Calculations on La4MnOS6 [P63mc] with DFT (r2SCAN) yield a theoretical band gap of 2.12 eV.
With DFT (r2SCAN), we obtain for pyrochlore Gd$_{2}$Ir$_{2}$O$_{7}$ a theoretical band gap of 0.00 eV.
Calculations on Cr1 F4 Tl1 [C2/c] with r²SCAN+U yield a theoretical band gap of 3.10 eV.
Calculations on KFeF4 [Cmcm] with r²SCAN+U yield a theoretical band gap of 3.62 eV.
Calculations on Cu2Al3 [P-3m1] with DFT (r2SCAN) yield a theoretical band gap of 0.00 eV.
With DFT (r2SCAN), we obtain for F6 Li2 Sn1 [P4$_{2}$/mnm] a theoretical band gap of 6.22 eV.
Calculations on FeS2O6 [P-1] with r²SCAN+U yield a theoretical band gap of 3.14 eV.
Calculations on Mg2 S1 Se1 [P-4m2] with DFT (r2SCAN) yield a theoretical band gap of 3.47 eV.